tetragonal AlInP2 in #115, palladium incorporated on the aluminum sublattice (Pd_Al); r2SCAN with HSE06 band edges; zero-phonon line for electron capture in charge state 0 1.37 eV; E_rel (e⁻ capture at q = 0) 0.19 eV; mean energy of the phonons coupled to electron capture by a center of charge 0 34 meV; HR factor S, lower limit (e⁻ capture, charge state 0) 5.6; configuration-coordinate crossing-point barrier for electron capture by the 0 charge state 1.85 eV; PL band width W(300 K) for electron capture by the 0 state 0.25 eV
tetragonal SnO2 in #136, cleavage fracture on (100) planes, rutile-type structure, cut between atomic planes 0.53 Å apart, with O outermost on both sides; DFT (r2SCAN); areal density of broken bonds 13.1 per nm²; P-wave modulus perpendicular to the plane 251 GPa
Zr_Al substitutional defect at the (112) symmetric [1-10]-tilt grain boundary in θ-CuAl2, substituting for Al 2.8 Å from the boundary plane, one solute atom per 0.83 nm²; DFT (r2SCAN) (remark: not checked against measurements); segregation energy from substitutional solution in the CuAl2 bulk (negative when the solute is bound) -0.25 eV
vapor-phase conversion of Ir(CH2CHCH2)(CO)2 into IrH(CH2CHCH2)(SiH3)(CO)2 via SiH4 oxidative addition; transition-state theory with Eckart tunneling on ωB97M-V//ωB97X-D3(BJ) (remark: this method missed its lab check on rates; overstated, as the saddle lies below the reactants; may be far slower at low pressure); log₁₀ of the second-order rate constant (cm³ molecule⁻¹ s⁻¹) in the infinite-pressure limit at 100 °C -13.1; log₁₀ of the second-order rate constant (cm³ molecule⁻¹ s⁻¹) in the infinite-pressure limit at 200 °C -13.0; log₁₀ of the second-order rate constant (cm³ molecule⁻¹ s⁻¹) in the infinite-pressure limit at 300 °C -12.9; log₁₀ of the second-order rate constant (cm³ molecule⁻¹ s⁻¹) in the infinite-pressure limit at 400 °C -12.8
transition state for diffusion of N into the Si-terminated C49-TiSi2(021) surface, axes a < c < b, the most weakly bound atom of an adsorbed layer of 9.8 N atoms/nm² (8 per cell), with the others left on the surface, between its most stable site on the surface and that up to 2.37 Å deep; rev-vdW-DF2 (remark: the real surface would probably be partly covered by its own adatoms; the layer reconstructs the surface, and other reconstructions may be lower; the highest saddle may be that of a move along the surface; rough, as the saddle is mainly a motion of other atoms); vibrational wavenumber of N in the frozen host (lower of two modes normal to the path) 386 1/cm; higher frequency of the two N modes orthogonal to the reaction coordinate in a rigid host 559 1/cm
reaction Rh(CH2CHCH2)(CO)2* → Rh(CH2CHCH2)(CO)* + CO* on Si-terminated MnP-type RhSi(011) (axes b < a < c) precovered with 20.2 Rh per nm², 1.58 nm² cell; rev-vdW-DF2 (remark: this method missed its lab check on clean surfaces' barriers; the surface itself rearranges; the clean surface's value is doubtful; it binds differently on the clean surface); ΔEa,app (covered − clean), with gas-phase reference states -2.07 eV
MoO2Br2 adsorbed on Si-terminated Mo3Si(110) precovered with 17.7 Si per nm², 1.35 nm² cell; r2SCAN+rVV10//rev-vdW-DF2 (remark: the same calculation in rev-vdW-DF2 missed its lab check on clean surfaces; the surface itself rearranges; an adsorbed state may be short-lived; the search may have missed a lower arrangement of the layer); adsorption energy E_ads (negative = bound) -2.67 eV
hydroxylated hexagonal La2O3(0001) (10.0 OH/nm²), F atom (bonded to 3 La of the surface) of reacted XeF2 (split into Xe (with no bond to the surface) and 2 × F (on La)), coverage 0.83 per nm²; HSE06 ΔSCF on r2SCAN+rVV10 geometries (remark: not checked against measurements; one of several forms of this termination; the surface is metastable, as it has a lower form; other products may be lower; a little less sure, as it converged slowly); F 1s binding energy minus that of F bonded to Xe in gaseous XeF2 -3.88 eV